Relaxed structures from a DFT study of these cases:
- (ethylcyclopentadienyl)(pyrrolyl)ruthenium adsorbed on a full inhibitor layer of (dimethylamino)trimethylsilane (bound by SiMe3(NMe2) + H* → SiC3H9* + C2H7N; 2.8 per nm²) on amorphous SiO2 with 4.1 OH per nm²
- the reaction O-H* + Ru(EtCp)(NC4H4) → O-Ru(EtCp)* + pyrrole (Ru(EtCp)(NC4H4) = (ethylcyclopentadienyl)(pyrrolyl)ruthenium) at a full inhibitor layer of (dimethylamino)trimethylsilane (bound by SiMe3(NMe2) + H* → SiC3H9* + C2H7N; 2.8 per nm²) on amorphous SiO2 with 4.1 OH per nm²
- the reaction O-[C3H9Si]* + Ru(EtCp)(NC4H4) → O-Ru(NC4H4)* + [C3H9Si]EtCp (Ru(EtCp)(NC4H4) = (ethylcyclopentadienyl)(pyrrolyl)ruthenium) at a full inhibitor layer of (dimethylamino)trimethylsilane (bound by SiMe3(NMe2) + H* → SiC3H9* + C2H7N; 2.8 per nm²) on amorphous SiO2 with 4.1 OH per nm²
- (ethylcyclopentadienyl)(pyrrolyl)ruthenium adsorbed on a full inhibitor layer of (dimethylamino)trimethylsilane (bound by SiMe3(NMe2) + H* → SiC3H9* + C2H7N; 2.8 per nm²), less one molecule per cell, on amorphous SiO2 with 4.1 OH per nm²
- the reaction O-H* + Ru(EtCp)(NC4H4) → O-Ru(EtCp)* + pyrrole (Ru(EtCp)(NC4H4) = (ethylcyclopentadienyl)(pyrrolyl)ruthenium) at a full inhibitor layer of (dimethylamino)trimethylsilane (bound by SiMe3(NMe2) + H* → SiC3H9* + C2H7N; 2.8 per nm²), less one molecule per cell, on amorphous SiO2 with 4.1 OH per nm²
- the reaction O-[C3H9Si]* + Ru(EtCp)(NC4H4) → O-Ru(NC4H4)* + [C3H9Si]EtCp (Ru(EtCp)(NC4H4) = (ethylcyclopentadienyl)(pyrrolyl)ruthenium) at a full inhibitor layer of (dimethylamino)trimethylsilane (bound by SiMe3(NMe2) + H* → SiC3H9* + C2H7N; 2.8 per nm²), less one molecule per cell, on amorphous SiO2 with 4.1 OH per nm²

They can include metastable forms and reference structures, such as a clean host or a free molecule. Learned potentials proposed many of the starting structures, and made any amorphous part.

A slab (C10H31NO60RuSi31), relaxed in r2SCAN+rVV10 with the first 34 atoms held:
134
Lattice="12.0481 0 0 -0.1842 12.0409 0 0 0 30" pbc="T T F"
H 6.495 8.504 6
H 1.397 2.37 6.221
H 5.891 4.253 6.189
H 11.44 11.547 6.235
O 0.269 11.591 6.618
O 0.771 2.226 6.933
O 8.161 3.645 7.092
H 10.633 4.226 7.212
Si 6.606 3.958 7.436
Si 6.571 8.685 7.449
Si 0.771 0.764 7.654
O 7.192 10.182 7.744
H 2.94 4.14 7.884
Si 9.444 3.98 8.027
O 5.941 2.668 8.148
O 7.549 7.546 8.092
O 5.076 8.57 8.086
O 2.237 0.405 8.21
O 6.488 5.182 8.481
O 9.145 0.083 8.704
O 11.695 0.874 8.784
O 9.067 5.368 8.81
O 3.884 10.753 8.875
O 9.703 2.679 8.951
Si 7.654 6.183 8.968
Si 7.948 10.878 9.001
Si 3.326 0.06 9.346
Si 10.2 1.178 9.301
Si 4.285 9.267 9.312
O 8.806 9.659 9.647
O 2.968 8.441 9.835
O 6.863 11.426 10.101
O 5.329 9.28 10.562
O 2.308 11.819 10.685
Si 3.015 4.302 9.327
O 3.04 5.898 9.452
O 4.471 1.161 9.66
Si 5.356 2.515 9.657
O 4.376 3.742 9.99
O 1.799 3.613 10.148
O 7.289 6.452 10.516
Si 2.86 7.019 10.568
O 6.535 2.631 10.769
O 10.333 1.095 10.905
Si 9.209 9.478 11.214
O 1.414 6.777 11.26
O 11.735 3.275 11.541
O 10.686 10.016 11.51
O 4.137 7.038 11.585
O 9.038 3.188 11.721
Si 1.302 3.324 11.666
O 9.007 7.96 11.705
Si 7.112 11.475 11.719
Si 10.446 2.376 11.904
Si 7.672 7.074 11.944
Si 4.973 8.405 11.92
Si 7.604 2.461 11.968
Si 1.988 0.297 12.128
O 7.898 0.876 12.082
O 8.197 10.364 12.093
O 1.967 1.931 12.205
O 0.302 11.839 12.36
O 6.41 7.958 12.532
O 1.71 4.582 12.64
Si 1.182 6.128 12.735
Si 11.38 10.647 12.83
O 5.908 11.209 12.774
O 3.994 9.252 12.886
O 7.985 5.944 13.045
O 11.724 6.143 13.33
O 2.731 11.617 13.251
O 10.672 1.884 13.409
O 0.198 9.402 13.402
O 7.103 2.877 13.452
O 1.946 7.22 13.686
O 10.312 11.318 13.867
Si 3.348 10.289 13.952
Si 1.136 8.484 14.351
Si 5.926 11.324 14.418
Si 10.242 0.776 14.505
H 4.271 3.375 14.575
Si 8.349 6.14 14.623
H 5.104 4.927 14.725
O 9.712 7.018 14.72
O 6.114 0.849 14.791
Si 7.288 1.951 14.789
H 6.622 7.518 14.797
O 8.697 1.156 14.875
Si 11.245 6.537 14.86
O 2.273 9.5 14.889
O 4.509 10.759 14.955
O 7.108 10.518 15.14
C 4.552 4.163 15.279
O 8.721 4.775 15.392
O 7.112 6.9 15.351
O 0.126 7.776 15.408
H 3.628 4.619 15.645
H 8.038 4.16 15.734
O 11.158 0.947 15.807
H 10.658 4.732 15.936
O 11.434 5.308 15.885
O 7.016 2.91 16.068
H 9.176 8.545 16.253
H 9.921 10.131 16.457
Si 5.545 3.485 16.698
H 4.483 1.256 16.839
C 9.143 9.461 16.836
Si 7.484 10.277 16.76
H 5.987 8.301 17.029
H 2.59 11.072 17.08
Ru 0.272 0.37 17.199
H 0.284 9.57 17.16
H 8.638 0.446 17.393
H 6.538 5.633 17.428
H 6.877 0.476 17.539
C 4.638 2.093 17.524
C 6.13 9.257 17.533
H 5.182 9.8 17.517
C 1.724 11.223 17.707
C 7.58 11.898 17.678
C 0.521 10.44 17.753
H 3.65 2.426 17.851
C 6.034 4.797 17.916
H 9.386 9.21 17.872
H 5.158 1.719 18.409
H 5.148 5.193 18.419
N 1.865 0.224 18.616
H 6.374 9.045 18.577
H 6.697 4.39 18.682
C 11.746 11.061 18.742
H 7.656 11.682 18.748
H 10.752 10.773 19.043
C 0.639 0.133 19.24
H 0.352 0.849 19.995

A slab (C9H36O60Si32), relaxed in r2SCAN+rVV10 with the first 34 atoms held:
137
Lattice="12.0481 0 0 -0.1842 12.0409 0 0 0 27.5" pbc="T T F"
H 6.495 8.504 6
H 1.397 2.37 6.221
H 5.891 4.253 6.189
H 11.44 11.547 6.235
O 0.269 11.591 6.618
O 0.771 2.226 6.933
O 8.161 3.645 7.092
H 10.633 4.226 7.212
Si 6.606 3.958 7.436
Si 6.571 8.685 7.449
Si 0.771 0.764 7.654
O 7.192 10.182 7.743
H 2.94 4.14 7.884
Si 9.444 3.98 8.027
O 5.941 2.668 8.148
O 7.549 7.546 8.092
O 5.076 8.57 8.086
O 2.237 0.405 8.21
O 6.488 5.182 8.481
O 9.145 0.083 8.704
O 11.695 0.874 8.784
O 9.067 5.368 8.81
O 3.884 10.753 8.875
O 9.703 2.679 8.951
Si 7.654 6.183 8.968
Si 7.948 10.878 9
Si 3.326 0.06 9.347
Si 10.2 1.178 9.301
Si 4.285 9.267 9.312
O 8.806 9.659 9.647
O 2.968 8.441 9.835
O 6.863 11.426 10.101
O 5.329 9.28 10.562
O 2.308 11.819 10.685
Si 3.014 4.302 9.328
O 3.041 5.898 9.453
O 4.471 1.161 9.661
Si 5.357 2.515 9.657
O 4.374 3.74 9.991
O 1.797 3.616 10.15
O 7.288 6.454 10.515
Si 2.861 7.019 10.57
O 6.542 2.636 10.761
O 10.338 1.1 10.907
Si 9.213 9.478 11.211
O 1.415 6.774 11.261
O 10.694 10.011 11.497
O 11.74 3.276 11.56
O 4.139 7.039 11.585
O 9.043 3.186 11.745
Si 1.308 3.326 11.671
O 9.008 7.96 11.704
Si 7.115 11.475 11.72
Si 10.452 2.373 11.917
Si 7.671 7.078 11.942
Si 4.972 8.407 11.92
Si 7.603 2.461 11.966
Si 1.994 0.295 12.13
O 7.902 0.878 12.073
O 8.203 10.366 12.091
O 1.973 1.929 12.202
O 0.309 11.835 12.371
O 6.411 7.963 12.531
O 1.719 4.583 12.644
Si 1.186 6.13 12.739
Si 11.38 10.639 12.822
O 5.917 11.216 12.782
O 3.992 9.258 12.879
O 7.984 5.947 13.042
O 11.728 6.135 13.334
O 2.74 11.624 13.256
O 10.689 1.876 13.424
O 7.077 2.874 13.443
O 0.188 9.396 13.41
O 1.947 7.223 13.688
O 10.295 11.312 13.84
Si 3.353 10.289 13.956
Si 1.134 8.485 14.362
Si 5.93 11.324 14.428
Si 10.214 0.756 14.492
Si 8.352 6.155 14.617
H 4.216 3.495 14.685
H 5.212 4.954 14.735
O 9.712 7.036 14.712
O 6.091 0.851 14.806
O 8.671 1.15 14.836
Si 7.265 1.95 14.781
H 6.635 7.547 14.819
H 1.85 1.8 14.922
Si 11.243 6.544 14.858
O 2.27 9.507 14.884
O 4.518 10.744 14.957
O 7.122 10.53 15.147
H 0.829 3.224 15.208
C 4.609 4.274 15.342
O 8.729 4.786 15.381
O 7.116 6.904 15.352
O 0.13 7.767 15.411
C 1.374 2.41 15.693
H 8.051 4.159 15.711
H 3.756 4.841 15.723
O 11.042 0.842 15.848
H 10.575 4.781 15.927
O 11.391 5.303 15.879
O 7.03 2.917 16.061
H 2.173 2.856 16.289
H 9.302 8.643 16.295
H 9.973 10.269 16.399
H 1.388 11.334 16.611
Si 5.61 3.559 16.736
Si 0.259 1.388 16.768
C 9.236 9.588 16.83
Si 7.534 10.311 16.766
H 4.38 1.409 16.947
H 6.217 8.226 17.13
H 8.525 0.563 17.35
C 0.97 11.935 17.422
H 6.746 5.642 17.454
H 5.25 9.674 17.456
H 6.772 0.437 17.553
C 4.678 2.215 17.62
C 6.243 9.228 17.558
C 7.532 11.944 17.668
H 11.004 3.238 17.78
C 6.189 4.842 17.944
H 9.52 9.41 17.871
H 0.303 11.293 18.002
H 1.983 0.19 18.071
H 3.771 2.639 18.061
C 11.578 2.388 18.157
H 5.265 1.789 18.437
H 5.333 5.301 18.446
H 6.453 9.127 18.626
H 6.823 4.394 18.712
H 7.664 11.747 18.736
H 10.911 1.775 18.769
H 0.309 2.787 18.81

A slab (C20H49NO60RuSi32), relaxed in r2SCAN+rVV10 with the first 34 atoms held:
163
Lattice="12.0481 0 0 -0.1842 12.0409 0 0 0 30" pbc="T T F"
H 6.495 8.504 6
H 1.397 2.37 6.221
H 5.891 4.253 6.189
H 11.44 11.547 6.235
O 0.269 11.591 6.618
O 0.771 2.226 6.933
O 8.161 3.645 7.092
H 10.633 4.226 7.212
Si 6.606 3.958 7.436
Si 6.571 8.685 7.449
Si 0.771 0.764 7.654
O 7.192 10.182 7.744
H 2.94 4.14 7.884
Si 9.444 3.98 8.027
O 5.941 2.668 8.148
O 7.549 7.546 8.092
O 5.076 8.57 8.086
O 2.237 0.405 8.21
O 6.488 5.182 8.481
O 9.145 0.083 8.704
O 11.695 0.874 8.784
O 9.067 5.368 8.81
O 3.884 10.753 8.875
O 9.703 2.679 8.951
Si 7.654 6.183 8.968
Si 7.948 10.878 9.001
Si 3.326 0.06 9.346
Si 10.2 1.178 9.301
Si 4.285 9.267 9.312
O 8.806 9.659 9.647
O 2.968 8.441 9.835
O 6.863 11.426 10.101
O 5.329 9.28 10.562
O 2.308 11.819 10.685
Si 3.027 4.32 9.314
O 3.122 5.915 9.406
Si 5.343 2.509 9.641
O 4.47 1.154 9.655
O 4.361 3.725 9.999
O 1.78 3.686 10.125
Si 2.873 7.009 10.536
O 7.356 6.399 10.559
O 6.547 2.622 10.708
O 10.321 1.103 10.911
O 1.393 6.731 11.137
Si 9.174 9.486 11.236
O 11.725 3.278 11.499
Si 1.287 3.355 11.631
O 4.123 7.034 11.584
O 10.628 10.073 11.583
O 9.027 3.225 11.651
O 8.998 7.968 11.738
Si 7.094 11.508 11.71
Si 10.424 2.413 11.877
Si 7.6 2.498 11.91
Si 4.976 8.394 11.913
Si 7.695 7.032 12.015
Si 1.963 0.313 12.108
O 7.884 0.911 12.095
O 1.972 1.954 12.128
O 8.146 10.373 12.104
O 0.263 11.899 12.373
O 6.407 7.938 12.522
O 1.641 4.613 12.625
Si 1.114 6.168 12.634
O 5.838 11.268 12.701
O 4.018 9.261 12.88
Si 11.306 10.747 12.89
O 7.986 6.011 13.239
O 11.649 6.23 13.204
O 2.685 11.606 13.228
O 7.055 3.017 13.337
O 10.599 2.003 13.418
O 1.885 7.297 13.531
O 0.098 9.517 13.541
H 4.128 3.115 13.939
Si 3.336 10.29 13.926
O 10.254 11.49 13.911
H 4.872 4.718 13.997
H 0.991 1.696 14.279
Si 1.105 8.505 14.322
Si 5.844 11.455 14.331
Si 10.094 0.946 14.53
O 5.978 0.993 14.61
C 4.272 4 14.562
Si 7.125 2.127 14.694
H 3.289 4.447 14.727
O 9.72 7.207 14.747
H 6.733 7.907 14.653
Si 8.31 6.357 14.845
Si 11.192 6.558 14.757
O 8.553 1.368 14.876
O 2.289 9.467 14.852
O 4.474 10.833 14.919
O 7.071 10.741 15.071
H 2.466 1.499 15.22
C 1.437 1.851 15.259
O 7.12 7.356 15.344
H 1.442 2.932 15.422
O 0.182 7.679 15.366
O 11.247 5.195 15.628
H 10.321 4.905 15.8
O 10.867 1.141 15.927
O 6.639 3.059 15.919
O 8.537 5.168 15.894
H 0.194 10.636 15.982
Si 5.071 3.625 16.193
H 9.498 9.339 16.159
H 9.758 11.058 16.429
Si 0.369 1.016 16.524
H 4.152 1.353 16.663
H 5.755 5.943 16.737
Si 7.407 10.615 16.707
C 9.211 10.186 16.784
C 0.545 11.255 16.808
H 1.612 11.066 16.94
H 6.096 8.496 17.053
C 4.186 2.313 17.18
C 5.167 5.163 17.223
H 7.601 3.212 17.279
H 6.448 0.686 17.408
H 8.213 0.879 17.372
H 3.161 2.631 17.378
H 4.152 5.542 17.375
H 11.145 8.022 17.359
H 5.161 9.965 17.362
H 8.394 8.211 17.532
C 6.139 9.492 17.486
C 7.401 0.191 17.603
H 10.084 3.149 17.554
H 0.026 10.913 17.707
H 9.542 10.008 17.808
H 0.122 5.766 17.901
Ru 8.743 5.471 18.034
H 4.674 2.156 18.145
H 0.314 2.944 18.123
H 1.236 7.112 18.14
C 0.471 1.864 18.173
N 8.045 3.275 18.207
H 5.601 4.971 18.206
C 8.59 7.536 18.34
C 9.417 3.155 18.404
C 11.207 7.643 18.377
C 0.314 6.656 18.502
H 1.464 1.688 18.596
H 6.329 9.405 18.559
H 7.259 12.031 18.677
C 9.88 7.107 18.795
H 11.791 1.432 18.86
H 6.52 6.94 18.972
H 11.412 8.521 19.007
C 7.588 6.839 19.094
H 6.324 2.939 19.428
C 7.398 2.911 19.368
H 0.474 6.352 19.539
C 9.615 2.739 19.713
C 9.654 6.129 19.829
C 8.257 5.981 20.029
H 10.568 2.588 20.189
C 8.344 2.598 20.313
H 10.422 5.57 20.342
H 7.785 5.291 20.711
H 8.144 2.316 21.334

A slab (C16H44O60RuSi32), relaxed in r2SCAN+rVV10 with the first 34 atoms held:
153
Lattice="12.0481 0 0 -0.1842 12.0409 0 0 0 30" pbc="T T F"
H 6.495 8.504 6
H 1.397 2.37 6.221
H 5.891 4.253 6.189
H 11.44 11.547 6.235
O 0.269 11.591 6.618
O 0.771 2.226 6.933
O 8.161 3.645 7.092
H 10.633 4.226 7.212
Si 6.606 3.958 7.436
Si 6.571 8.685 7.449
Si 0.771 0.764 7.654
O 7.192 10.182 7.744
H 2.94 4.14 7.884
Si 9.444 3.98 8.027
O 5.941 2.668 8.148
O 7.549 7.546 8.092
O 5.076 8.57 8.086
O 2.237 0.405 8.21
O 6.488 5.182 8.481
O 9.145 0.083 8.704
O 11.695 0.874 8.784
O 9.067 5.368 8.81
O 3.884 10.753 8.875
O 9.703 2.679 8.951
Si 7.654 6.183 8.968
Si 7.948 10.878 9.001
Si 3.326 0.06 9.346
Si 10.2 1.178 9.301
Si 4.285 9.267 9.312
O 8.806 9.659 9.647
O 2.968 8.441 9.835
O 6.863 11.426 10.101
O 5.329 9.28 10.562
O 2.308 11.819 10.685
Si 3.023 4.306 9.322
O 3.086 5.902 9.427
Si 5.354 2.509 9.649
O 4.472 1.155 9.659
O 4.37 3.728 9.998
O 1.792 3.644 10.144
O 7.299 6.46 10.511
Si 2.872 7.012 10.548
O 6.556 2.62 10.726
O 10.328 1.101 10.913
O 1.406 6.749 11.189
Si 9.175 9.489 11.231
O 11.734 3.259 11.542
O 4.133 7.033 11.583
O 10.629 10.074 11.571
O 9.036 3.193 11.735
Si 1.298 3.329 11.656
O 9.01 7.967 11.721
Si 7.088 11.498 11.718
Si 10.44 2.378 11.922
Si 7.595 2.473 11.946
Si 4.993 8.386 11.919
Si 7.695 7.044 11.955
Si 1.973 0.293 12.117
O 7.902 0.889 12.091
O 8.133 10.352 12.104
O 1.978 1.933 12.176
O 0.273 11.877 12.376
O 6.418 7.911 12.538
O 1.672 4.592 12.638
Si 1.132 6.14 12.669
O 5.849 11.291 12.743
O 4.041 9.239 12.906
Si 11.326 10.715 12.882
O 8.032 5.872 12.994
O 11.656 6.184 13.216
O 2.698 11.571 13.222
O 7.004 2.933 13.379
O 10.663 1.932 13.453
O 0.124 9.473 13.494
O 1.882 7.244 13.612
Si 3.34 10.265 13.944
O 10.284 11.424 13.934
H 4.164 2.881 14.179
H 4.823 4.52 14.239
Si 1.087 8.48 14.346
H 1.199 1.354 14.447
Si 5.866 11.415 14.384
Si 10.146 0.878 14.566
Si 8.389 5.862 14.595
O 6.052 0.938 14.762
Si 7.192 2.089 14.756
C 4.273 3.766 14.808
Si 11.218 6.474 14.783
O 9.663 6.89 14.78
H 6.585 7.132 14.827
O 8.604 1.303 14.888
O 2.276 9.45 14.864
O 4.468 10.822 14.945
H 3.272 4.162 14.998
O 7.065 10.615 15.082
O 8.79 4.44 15.181
O 7.093 6.509 15.358
O 0.089 7.705 15.37
H 2.568 1.115 15.53
C 1.554 1.506 15.465
H 1.586 2.588 15.619
H 10.729 4.57 15.68
O 11.504 5.163 15.692
O 10.898 1.016 15.982
O 6.754 3.016 16.044
H 9.276 8.76 16.12
H 0.027 10.362 16.075
H 9.824 10.425 16.287
Si 5.13 3.433 16.422
Si 0.35 0.739 16.65
C 9.159 9.672 16.708
Si 7.422 10.295 16.684
H 4.394 1.089 16.878
H 6.282 8.094 16.9
C 0.383 10.954 16.916
Ru 8.411 3.945 17.146
H 1.433 10.705 17.085
H 5.818 5.705 17.157
H 5.166 9.432 17.227
H 8.167 0.597 17.326
C 4.407 2.037 17.415
H 4.091 5.41 17.364
C 6.189 9.076 17.366
C 5.085 4.963 17.472
H 10.406 6.781 17.645
H 6.474 0.238 17.68
H 3.38 2.289 17.693
H 9.491 9.47 17.729
C 7.3 11.866 17.687
H 11.863 10.632 17.792
H 11.139 4.151 17.926
H 8.76 7.209 18.082
C 0.514 1.53 18.327
H 4.973 1.905 18.341
H 0.505 2.619 18.307
C 10.14 4.098 18.331
C 9.645 6.663 18.42
H 6.353 8.947 18.44
H 9.749 1.891 18.527
H 5.229 4.736 18.528
C 9.298 5.223 18.568
H 1.484 1.219 18.729
C 9.403 2.904 18.659
H 7.558 11.647 18.727
H 11.805 1.189 19.035
C 8.042 4.709 19.065
C 8.117 3.288 19.153
H 7.187 5.322 19.311
H 7.33 2.617 19.462
H 10.406 8.305 19.628
C 10.158 7.248 19.739
H 11.057 6.725 20.07
H 9.409 7.154 20.528
